First-principles data

Calculations on Ag$_{2}$PbSeS$_{2}$ (#36) with HSE06+D3 yield a calculated band gap of 0.24 eV.